First-principles data

Q: What does r²SCAN give for the (001) surface of B19 MoRh (Pmma) (9.6 Å film)?
A: The mean nearest-neighbour distance is 2.686 angstrom, the geometric slab thickness excluding atomic radii is 7.808 angstrom and the minimum atomic pair distance r_min is 2.679 angstrom.

Task: estimate the GGA-PBEsol result for hexagonal HfPtGe (P-62m, #189).
Answer: lowest Γ-point phonon frequency excluding acoustic modes (imaginary reported as negative) 22.22 cm-1

Q: What does r²SCAN give for Pb4S2SeTe (R-3m) (remark: doubtful)?
A: The hole conductivity effective mass (directional harmonic mean) is 0.141 mₑ.

Q: What does HISS give for the (100) surface of ScAsS (P4/nmm) (7.3 Å film)?
A: The E_vac − E_CBM is 4.13 eV.

Q: What does r2SCAN+D3(BJ)-ATM give for the V_Sc× defect (12-fold site) in cubic Sc₄O (Pm-3m, #221) (in the oxygen-rich limit, using a cell of 35 atoms) (remark: doubtful: it includes the strain energy of another functional's geometry)?
A: The formation energy is -0.13 eV.

Q: What does r²SCAN give for the (10-10) surface plane of hexagonal Sr₃RhIn₃Sn₂ (P-62m, #189) (6.7 Å thick film)?
A: The E_surf is 0.76 J m⁻².

Q: What does LDA give for the (001) surface plane of orthorhombic Ni₈InSn₂ (Immm, #71) (16.4 Å thick film)?
A: The density of states N(E) averaged over approximately E_F ± 0.2 eV is 0.959 states/eV per atom.

Q: What does HSE03 give for a (110) thin film of RaTe (radium telluride) (thickness ≈ 13 Å, Ba substituted for the outermost Ra)?
A: The E_vac − E_CBM is 2.45 eV.

Q: What does GGA-PBEsol give for a neutral Au vacancy (site 4 of 4) in Au9AgIn2 (P4/mmm) (24-atom cell)?
A: The density of states N(E) averaged over approximately E_F ± 0.4 eV is 0.319 states/eV per atom.

Q: What does r2SCAN+SOC give for the Cd_Zn defect (next to 3 Pt and 5 Zn) in triclinic Ca₃Pt₄Zn₇ (P-1, #2) (on 1 of 14 sublattice sites) (remark: doubtful: it includes the strain energy of another functional's geometry)?
A: The substitution energy E_sub is 0.31 eV.

Task: estimate the HLE16 result for the (010) surface plane of orthorhombic ordered In₀.₆Al₀.₄As₀.₈Sb₀.₂ (Imm2, #44) (8.5 Å thick film).
Answer: computed min. direct gap 1.203 eV

Task: estimate the r²SCAN result for Sn substituting for Cu in Cu2SiS3 (Cmc21) (1 in 12).
Answer: total spin moment per cell 1 μB and largest on-site spin moment 0.208 μB

Q: What does PET-OMat-S (machine-learned potential) give for orthorhombic CaRhZn₂ (Cmcm, #63) (remark: doubtful: the cell is unstable against strain in DFT)?
A: The VRH shear modulus G is 21.59 GPa, the E_VRH is 55.45 GPa, the Poisson's ratio from the Hill-averaged bulk and shear moduli is 0.284, the longitudinal wave velocity of the polycrystalline aggregate is 3.487 km s⁻¹, the transverse elastic wave velocity in the polycrystal is 1.914 km s⁻¹ and the Debye temperature from elastic constants is 236.9 K.

Task: estimate the GGA-PBEsol result for the (100) surface plane of orthorhombic InRhO₃ (Pnma, #62) (5.4 Å thick film).
Answer: computed band-gap energy 0.24 eV

Task: estimate the GGA-PBEsol result for the O_P defect in rhombohedral CaCu₄P₂ (R-3m, #166) (on 1 of 8 sublattice sites).
Answer: substitution energy E_sub -0.92 eV

Task: estimate the PBE0-1/3 result for a neutral Cd vacancy (site 3 of 3) in Cd3InAlO6 (R3m) (33-atom cell) (remark: doubtful).
Answer: computed largest energy gap near the Fermi level 1.229 eV

Task: estimate the HSE06 result for the V_Ta× defect in cubic MgTaRuCo (F-43m, #216) (32-atom supercell, referenced to the pure elements) (remark: doubtful: it includes the strain energy of another functional's geometry).
Answer: formation energy 5.82 eV

Q: What does r²SCAN give for cubic Ti₇GaN₂ (Fm-3m, #225)?
A: The lattice parameter a is 8.255 angstrom.

Q: What does r²SCAN give for the (10-10) surface plane of trigonal BaV₂CoO₈ (P-3, #147) (13.4 Å thick film)?
A: The net magnetic moment μ is 0.08 μB per atom.

Q: What does SG4 give for the (10-10) surface plane of hexagonal CaBi (P6₃/mmc, #194) (4.2 Å thick film)?
A: The computed band-gap energy is 0.00 eV.

Q: What does GGA-PBEsol give for the Bᵢ× defect in orthorhombic Zr₃IrN (Cmcm, #63) (30-atom supercell, referenced to the pure elements)?
A: The formation energy is 0.18 eV.

Task: estimate the AM05 result for the Hg_Zn defect (site 2 of 5) in triclinic Cd₂Zn₅Te₇ (P1, #1) (on 1 of 10 sublattice sites) (remark: doubtful: it includes the strain energy of another functional's geometry).
Answer: substitution energy E_sub 0.51 eV

Q: What does r2SCAN+SOC give for the (10-10) surface of BaPd2Au (R-3m) (6.7 Å film)?
A: The WF is 3.25 eV.

Task: estimate the MACE-MPA-0 (machine-learned potential) result for monoclinic ordered In₀.₇₅Al₀.₂₅P₀.₅Sb₀.₂₅As₀.₂₅ (Cm, #8).
Answer: incompressibility 60 GPa

Q: What does r2SCAN+D3(BJ)-ATM give for the (010) surface plane of orthorhombic V₃Mo₂Ru (Cmmm, #65) (6.4 Å thick film)?
A: The E_surf is 3.25 J m⁻².

Task: estimate the HSE06 result for a neutral Ag vacancy in YAgS2 (Pnma) (32-atom cell) (remark: doubtful: a missing or small moment may come from starting with too little spin, or none).
Answer: computed occupied-unoccupied gap 0.000 eV

Q: What does HSE06 give for the V_Cl× defect in monoclinic LuH₂O₂Cl (P2₁/m, #11) (supercell size: 24 atoms)?
A: The computed largest energy gap near the Fermi level is 4.167 eV, the computed occupied-unoccupied gap is 0.649 eV, the total spin moment per cell is 1 μB and the largest on-site spin moment is 0.050 μB.

Q: What does r²SCAN give for trigonal BaAlAsPO₈ (P3m1, #156) (remark: doubtful: the cell and its end members may not have kept one structure)?
A: The ΔE_mix vs. P-3m1 BaAlP₂O₈ and P-3m1 BaAlAs₂O₈ is 11.77 meV per atom.

Task: estimate the GGA-PBEsol result for the (100) surface plane of tetragonal Cs₂AsF₅ (I4mm, #107) (9.9 Å thick film).
Answer: E_vac − E_VBM 6.19 eV

Task: estimate the GGA-PBEsol result for the (110) surface plane of tetragonal Mg₃Sc₄Al (P4/mmm, #123) (7.4 Å thick film).
Answer: density of states N(E) averaged over approximately E_F ± 0.2 eV 1.275 states/eV per atom

Task: estimate the r2SCAN-L result for the Rh_Ta defect (site 1 of 2) in triclinic BiTaO₄ (bismuth tantalate) (P-1, #2) (on 1 of 4 sublattice sites) (remark: doubtful: it includes the strain energy of another functional's geometry).
Answer: substitution energy E_sub 8.78 eV

Q: What does vdW-DF3-opt1 give for the (100) surface of BiF3 (Pnma) (9.8 Å film) (remark: doubtful: it includes the strain energy of another functional's geometry)?
A: The E_surf is 0.73 J m⁻².